Computed values

r2SCAN gives Sr3MnN3 (space group P63/m) (wavelength: 800, thickness: 10) a reflectance contrast between polarisations at 800 nm of 6 points.